{"formula": "amorphous Ga-Zn oxide (Ga:Zn = 2:1)", "case": "O atom (bonded to 3 Ga at 1.84 to 1.90 Å), defect-free, quenched sample 8", "xc": "LAK on r²SCAN geometries", "remark": "such values missed their lab check; a learned potential made the glass", "¹⁷O C_Q [MHz]": 4.07}
{"formula": "amorphous phase of Nb2O5", "case": "reaction Nb-O + CH3OH → Nb-OCH3 + H-O of one molecule with one Nb-O bond, at one 1.8 Å bond picked for a low product, with the attacked Nb bonded to 5 O, and the leaving O to 2 Nb at an angle of 142° to the bond", "xc": "r²SCAN+rVV10", "remark": "barely checked against measurements; a learned potential made the glass; other bonds change too; probably about 0.2 eV too low, to judge by coupled cluster on molecules; the search is unsure in glasses with a metal; the attacked bond doesn't fully break", "reaction barrier measured from the free molecule and the empty glass [eV]": 0.37, "activation energy Ea from the lowest-energy pre-reaction state at the bond [eV]": 0.91}
{"formula": "O-covered Mo(110) (2×1, 0.5 ML, threefold hollows)", "case": "band of the twist of NH2 bonded to Mo and N (mixed with the rock of NH2 bonded to Mo and N; one mode per cell) at the reacting site after the step N2H4 → NHNH2* + H* (N2H4 dissociates at a bond to H), 1.1 nm² cell", "xc": "GGA-PBEsol", "remark": "such values missed their lab check in r2SCAN+rVV10; the product may have lower forms", "ω_harm [cm⁻¹]": 1197}
{"formula": "amorphous mixed oxide of indium, gallium and zinc in the atomic proportions 2:3:1", "case": "Ga atom (bonded to 4 O at 1.83 to 1.89 Å), defect-free, quenched sample 4", "xc": "LAK on r²SCAN geometries", "remark": "such values missed their lab check; a learned potential made the glass", "⁷¹Ga quadrupole coupling constant (C_Q) [MHz]": 11.7}